Simulation summary

| Formula | Symmetry | Case | Functional | Result |
|---|---|---|---|---|
| tetragonal PdZrSb2 (palladium zirconium antimonide) | P4/nmm | (100) face, 8.5 Å film | r2SCAN | mean NN distance 2.783 Å; slab thickness d between the centres of the outermost atoms 6.883 Å; shortest interatomic distance 2.589 Å |
| VAu3 | P4/nmm | (100) surface, 7.8 Å film | r2SCAN | mean NN distance 2.649 Å; slab thickness d between the centres of the outermost atoms 6.715 Å; shortest interatomic distance 2.322 Å |
| orthorhombic Mn-Ga-Al compound Mn3Ga2Al(100) | Cmmm | 7.6 Å film | r2SCAN | mean NN distance 2.651 Å; slab thickness d between the centres of the outermost atoms 6.010 Å; shortest interatomic distance 2.636 Å |
| FeAs | - | (001) film, about 9 Å thick, with Sb for the outermost As | PBEsol | mean NN distance 2.363 Å; thickness t measured between outermost atomic centres 9.071 Å; substituent–host nearest-neighbor distance in the film 2.631 Å |
| tetragonal ScSr2O3Cl(100) | P4/nmm | 4.1 Å film | HSE06 | mean NN distance 2.269 Å; slab thickness d between the centres of the outermost atoms 3.441 Å; shortest interatomic distance 1.960 Å |
| ZrSnSe4 | P2/c | sheet, 2 layers | HSE06+D3 | mean NN distance 2.647 Å; thickness t measured between outermost atomic centres 9.594 Å; mean interlayer d-spacing 6.419 Å |
| Hf2MnB2 | P4/mbm | (101) surface, 4.4 Å film | PBEsol | mean NN distance 2.071 Å; slab thickness d between the centres of the outermost atoms 3.393 Å; shortest interatomic distance 1.782 Å |
| Zr6AuAg | I4/mmm | (100) surface, 11.2 Å film | r2SCAN | mean NN distance 2.965 Å; slab thickness d between the centres of the outermost atoms 9.070 Å; shortest interatomic distance 2.870 Å |